Task: estimate the RPBE result for ordered Nb$_{0.25}$Ta$_{0.75}$O$_{2}$ in P4/mmm (remark: doubtful).
Answer: density of states within about 0.4 eV of the Fermi level 0.871 states/eV per atom

Task: estimate the DFT (PBE) result for Ge substituting for P in a sheet of MnPTe3 (1 in 6).
Answer: density of states within about 0.4 eV of the Fermi level 0.474 states/eV per atom, spin polarisation near the Fermi level 36.51 %, net spin moment of the cell 25.09 μB and largest spin moment on one atom 3.916 μB

Task: estimate the DFT (PBEsol) result for a neutral Nb-site vacancy (V$_\text{Nb}$) in a sheet of niobium(IV) sulfide (36 atoms per supercell) (remark: doubtful: the average over energy may be far from the value at the Fermi level itself, and can even change the other way).
Answer: density of states within about 0.4 eV of the Fermi level 0.644 states/eV per atom

Task: estimate the GFN1-xTB (tight binding) result for CSi$_{5}$ in C2/m.
Answer: density of states within about 0.4 eV of the Fermi level 0.140 states/eV per atom

Task: estimate the rev-vdW-DF2 result for a neutral Ge vacancy in B20 RhGe in P213 (32-atom cell).
Answer: density of states within about 0.4 eV of the Fermi level 0.517 states/eV per atom

Q: What does r2SCAN meta-GGA give for MnP-type nickel monosilicide in Pnma?
A: The density of states within about 0.4 eV of the Fermi level is 0.264 states/eV per atom.

Q: What does r2SCAN+rVV10 give for ZrMo$_{2}$S$_{6}$ in Cm?
A: The density of states within about 0.4 eV of the Fermi level is 0.456 states/eV per atom.

Task: estimate the r2SCAN meta-GGA result for a neutral B-site vacancy (V$_\text{B}$) (next to 3 N) in B$_{3}$N$_{2}$P in P3m1 (24 atoms per supercell).
Answer: density of states within about 0.4 eV of the Fermi level 0.194 states/eV per atom

Task: estimate the DFT (PBE) result for TiTaC2 in P2/m.
Answer: density of states within about 0.4 eV of the Fermi level 0.292 states/eV per atom

Q: What does revPBE give for cobalt triphosphide skutterudite (remark: doubtful)?
A: The density of states within about 0.4 eV of the Fermi level is 0.045 states/eV per atom.

Q: What does DFT-LDA give for a neutral C-on-N antisite (C$_\text{N}$) (site 2 of 2) in Zr$_{4}$CN$_{3}$ in C2/m (32 atoms per supercell)?
A: The density of states within about 0.4 eV of the Fermi level is 0.286 states/eV per atom.

Task: estimate the DFT-LDA result for a neutral Si vacancy in fluorite-type CoSi2 in Fm-3m (48-atom cell) (remark: doubtful).
Answer: density of states within about 0.4 eV of the Fermi level 0.417 states/eV per atom

Task: estimate the PBE+D3(BJ) result for a Sn substitutional on Nb (Sn$_\text{Nb}$) in SbNbS$_{4}$ in P$\bar{6}$m2 (1 out of 4).
Answer: density of states within about 0.4 eV of the Fermi level 0.524 states/eV per atom

Q: What does r2SCAN meta-GGA give for Fe$_{3}$Co$_{2}$Ni in P2/m?
A: The density of states within about 0.4 eV of the Fermi level is 0.688 states/eV per atom, the spin polarisation near the Fermi level is -61.16 % and the largest spin moment on one atom is 3.097 μB.

Task: estimate the DFT (PBE) result for a neutral Pt-site vacancy (V$_\text{Pt}$) (site 3 of 4) in ordered PtSi$_{0.25}$Ge$_{0.75}$ in Pm (32 atoms per supercell).
Answer: density of states within about 0.4 eV of the Fermi level 0.279 states/eV per atom

Q: What does DFT (PBEsol) give for a Fe substitutional on Al (Fe$_\text{Al}$) (next to 8 Al, 2 Nb and 2 Ta) in ordered Ta$_{0.5}$Nb$_{0.5}$Al$_{3}$ in C2/m (1 out of 18)?
A: The density of states within about 0.4 eV of the Fermi level is 0.333 states/eV per atom, the spin polarisation near the Fermi level is -20.42 %, the net spin moment of the cell is 3.577 μB and the largest spin moment on one atom is 2.705 μB.

Q: What does AM05 give for Ge$_{3}$Si$_{2}$C in P3m1?
A: The density of states within about 0.4 eV of the Fermi level is 0.101 states/eV per atom.

Task: estimate the SCAN result for SrPd$_{2}$Ge$_{2}$ in I4/mmm.
Answer: density of states within about 0.4 eV of the Fermi level 0.507 states/eV per atom

Task: estimate the r2SCAN meta-GGA result for Zr2Ti3N5 in C2/m.
Answer: density of states within about 0.4 eV of the Fermi level 0.405 states/eV per atom

Q: What does r2SCAN meta-GGA give for W2Ta2S3Te5 in P3m1?
A: The density of states within about 0.4 eV of the Fermi level is 0.490 states/eV per atom.

Task: estimate the DFT (PBEsol) result for a neutral Mn-site vacancy (V$_\text{Mn}$) in MnFe$_{6}$Co in Amm2 (32 atoms per supercell).
Answer: density of states within about 0.4 eV of the Fermi level 1.068 states/eV per atom, spin polarisation near the Fermi level 22.75 %, net spin moment of the cell 63.4 μB and largest spin moment on one atom 2.338 μB

Q: What does DFT (PBE) give for a Li substitutional on Ga (Li$_\text{Ga}$) in A15 Mo$_{3}$Ga in Pm$\bar{3}$n (1 out of 8) (remark: doubtful: the average over energy may be far from the value at the Fermi level itself, and can even change the other way)?
A: The density of states within about 0.4 eV of the Fermi level is 0.459 states/eV per atom.

Q: What does DFT-LDA give for tetragonal barium iron arsenide?
A: The density of states within about 0.4 eV of the Fermi level is 0.745 states/eV per atom.

Q: What does DFT-LDA give for Li substituting for Cu (next to 8 Al and 3 Co) in CoNiCu2Al6 in P3m1 (1 in 6)?
A: The density of states within about 0.4 eV of the Fermi level is 0.242 states/eV per atom.